Simulation summary

With r2SCAN+rVV10, we obtain for a Cl atom (in Cl4Ta; bonded to Ta) of the adsorbed product of the step O-H* + TaCl5 → O-TaCl4* + HCl on silanol-terminated SiO<sub>2</sub> (α-cristobalite, (101) face) with 4.9 single ≡Si–OH sites per nm² (coverage 0.61 per nm²) (remark: the product may have lower forms) a bond length Cl-Ta of 2.26 Å and a height above the adsorbate-free surface's top heavy atom of 2.7 Å.
Calculations on gaseous BMe2(SiCl3) (name: dimethyl(trichlorosilyl)borane) with binary-encounter-Bethe (BEB) theory on Hartree-Fock orbitals with an ωB97M-V threshold (remark: not checked against measurements) yield a total electron-impact ionization cross section at 12 eV of 0.290 Å², a total electron-impact ionization cross section at 15 eV of 1.78 Å², a total electron-impact ionization cross section at 20 eV of 6.36 Å², a total electron-impact ionization cross section at 30 eV of 12.8 Å², a total electron-impact ionization cross section at 50 eV of 18.1 Å² and a total electron-impact ionization cross section at 70 eV of 19.1 Å².
Calculations on hydrogen at an interstitial site in CuAl<sub>2</sub> (copper dialuminide) (I4/mcm) (under 1 bar of H2, if no compound forms) with r2SCAN+rVV10 on rescaled r2SCAN geometries (remark: not checked against measurements) yield a log10 of the solubility in H atoms per host atom (100 °C) of -8.7, a log10 of the solubility in H atoms per host atom (400 °C) of -6.2 and a log10 of the solubility in H atoms per host atom (800 °C) of -5.0.
With r2SCAN with HSE06 band edges, we obtain for zirconium incorporated on the tantalum sublattice in Ta<sub>3</sub>N<sub>5</sub> (tantalum(V) nitride) (Cmcm) (on the 4c site with 6 N neighbours at a mean 2.08 Å, with chemical potentials relative to the elements of -2.89 eV for Zr and -1.68 eV for Ta) (remark: not checked against measurements) a formation energy with Fermi level at valence band top (charge +3) of -0.71 eV, a formation energy with Fermi level at valence band top (charge +2) of 0.25 eV, a formation energy with Fermi level at valence band top (charge +1) of 1.52 eV, a formation energy with Fermi level at valence band top (charge -1) of 1.93 eV and a formation energy with Fermi level in mid gap of 0.79 eV.
With harmonic transition-state theory on r2SCAN+rVV10//rev-vdW-DF2, we obtain for the bond scission of adsorbed BH<sub>2</sub>Cl that gives BHCl* and H* on molybdenum (110) (remark: the same calculation in rev-vdW-DF2 missed its lab check on barriers) a log10 of the forward rate constant in s⁻¹ (200 °C) of 9.4, a log10 of the forward rate constant in s⁻¹ (300 °C) of 10.2, a log10 of the forward rate constant in s⁻¹ (400 °C) of 10.7, a log10 of the backward rate constant in s⁻¹ (300 °C, per site at unit coverages) of 8.0 and a log10 of the reaction probability per collision from the gas (300 °C) of 0.0.
Calculations on gaseous CoH(CO)2⁻ (doublet, anion of: dicarbonylhydridocobalt) with ωB97X-D3(BJ) yield a Co-H distance of 1.627 Å, a Co-C distance (center to ligand) of 1.772 Å, a C-Co-C angle of 134 degrees and a C-Co-H angle of 113 degrees.
With transition-state theory on optB88-vdW//r2SCAN+rVV10, we obtain for H2O adsorbed on a full inhibitor layer of methanesulfonic acid (bound by MeSO3H + NH2* → CH3SO3* + NH3; 3.4 per nm²) on NH<sub>2</sub>/NH-terminated amorphous Si<sub>3</sub>N<sub>4</sub> (4.3 NH<sub>2</sub>/nm², 4.3 NH/nm²) (1.16 nm² cell) (remark: r2SCAN+rVV10 missed its lab check on layers' densities and losses; one patch of a glass that a learned potential made; the slab has a lower form) a Arrhenius activation energy of molecular desorption (250 °C) of 0.50 eV, a log10 of the rate constant of molecular desorption in s⁻¹ (150 °C) of 9.6, a log10 of the rate constant of molecular desorption in s⁻¹ (250 °C) of 10.7, a log10 of the rate constant of molecular desorption in s⁻¹ (350 °C) of 11.5 and a log10 of the rate constant of molecular desorption in s⁻¹ (450 °C) of 12.0.
Calculations on Pb_In in free-standing monolayer InSe with r2SCAN+rVV10 (remark: not checked against measurements) yield a formation energy when neutral (from fcc Pb and solid In) of 1.46 eV.